Computed values

rev-vdW-DF2 gives the band of the Si-O stretch of O bonded to Al and Si (mixed with the Al-O stretch of O bonded to Al and Si; one mode per cell) at the reacting site after the step O-SiMe3* + AlCl3 → O-AlCl2* + SiMe3Cl (earlier: SiMe3(NMe2) binds at O-H and loses NMe2 as HNMe2) on α-cristobalite SiO2(101) surface with 4.9 single silanol groups per nm² (1.6 nm² supercell) (remark: not checked against measurements; the product may have lower forms) an IR intensity per cell with the field normal to the surface of 210 km/mol.